First-principles data

| formula | symmetry | case | experiment | functional | result |
|---|---|---|---|---|---|
| SiSe2 | I-42d | - | - | HSE06+BSE | Eb^exc of the direct-exciton ground state 0.283 eV; optical gap (lowest bright exciton) 3.233 eV; index of refraction n at a wavelength of 589 nm accounting for electron-hole attraction 2.713 |
| RbNa₂SbSeS₃ | Cm | - | - | G0W0+BSE | Eb^exc of the direct-exciton ground state 1.069 eV; optical gap (lowest bright exciton) 3.464 eV; index of refraction n at a wavelength of 589 nm accounting for electron-hole attraction 2.070 |
| MgO2 | Pa-3 | - | - | G0W0+BSE | Eb^exc of the direct-exciton ground state 3.362 eV; optical gap (lowest bright exciton) 7.715 eV; index of refraction n at a wavelength of 589 nm accounting for electron-hole attraction 1.635 |
| BWO | Aea2 | - | - | HSE06+BSE | Eb^exc of the direct-exciton ground state 0.406 eV; index of refraction n at a wavelength of 589 nm accounting for electron-hole attraction 2.475 |
| Cs₂GeF₂Cl₄ | I4/mmm | biaxially strained by +3% in the (001) plane | - | HSE06+BSE | Eb^exc of the direct-exciton ground state 1.938 eV; optical gap (lowest bright exciton) 3.482 eV; index of refraction n at a wavelength of 589 nm accounting for electron-hole attraction 1.719 |
| Zn2ZrTiO6 | R3 | - | - | HSE06+BSE | Eb^exc of the direct-exciton ground state 0.879 eV; optical gap (lowest bright exciton) 4.290 eV; index of refraction n at a wavelength of 589 nm accounting for electron-hole attraction 2.246 |
| orthorhombic tridymite (silicon dioxide) | C222₁ | - | SiO2 (amorphous): refractive index 1.46 (glass); SiO2 (α-quartz, P3121): exciton binding energy 0.6 eV (single crystal, approximate, absorption edge minus first exciton peak) | HSE06+BSE | Eb^exc of the direct-exciton ground state 1.364 eV; index of refraction n at a wavelength of 589 nm accounting for electron-hole attraction 1.540 |
| K₂HfCl₂I₄ | C2/m | uniaxial ε_[001] = +2.4%, ε⊥ = 0 | - | G0W0+BSE | Eb^exc of the direct-exciton ground state 1.064 eV; optical gap (lowest bright exciton) 3.517 eV; index of refraction n at a wavelength of 589 nm accounting for electron-hole attraction 1.953 |
| YSbO₃ | R3m | same cell size and shape as InSbO₃ | - | HSE06+BSE | Eb^exc of the direct-exciton ground state 0.419 eV; optical gap (lowest bright exciton) 4.371 eV; index of refraction n at a wavelength of 589 nm accounting for electron-hole attraction 2.188 |
| CsYHgF₆ | P312 | uniaxial strain ∥ [0001]: +2% | - | HSE06+BSE | Eb^exc of the direct-exciton ground state 2.306 eV; optical gap (lowest bright exciton) 3.812 eV; index of refraction n at a wavelength of 589 nm accounting for electron-hole attraction 1.541 |
| indium tantalate | F4̄3m | - | - | HSE06+BSE | Eb^exc of the direct-exciton ground state 1.733 eV; optical gap (lowest bright exciton) 4.447 eV; index of refraction n at a wavelength of 589 nm accounting for electron-hole attraction 1.645 |
| scandium niobate | C2/m | - | - | HSE06+BSE | Eb^exc of the direct-exciton ground state 0.768 eV; optical gap (lowest bright exciton) 4.640 eV; index of refraction n at a wavelength of 589 nm accounting for electron-hole attraction 2.168 |